Within r2SCAN, tetragonal Ga5 Mn2 Ta1 [#139] is found to have an electrons per atom (filled shells, Ga 4p) of 2.2 and a band centre from the Fermi level (filled shells, Ga 4p) of -4.59 eV.

K5UBr8 [I-4] was studied in r2SCAN+U, where its electron density of states mass equals 13 m_e, its effective density of conduction states at 300 K equals 1.2e+21 per cm³, its distance to the next conduction band of its spin equals 0.03 eV, its distance to the conduction bottom of the other spin equals 0.77 eV, its hole mass equals 27 m_e and its hole density of states mass equals 8.2 m_e.

Within r2SCAN, monoclinic Ir1 O5 P1 [#15] is found to have a mean Bader charge (Ir) of 2.20 e, a mean Bader charge (P) of 3.88 e and a mean Bader charge (O) of -1.22 e.

Within r2SCAN, tetragonal Fe1 Ge4 La2 Mn3 [#115] is found to have a formation energy of -0.59 eV/atom.